Simulation summary

crystal	method	theoretical bandgap [eV]	lab value
AlN	r²SCANh	5.67	band gap = 6.2 eV (wurtzite, 298 K)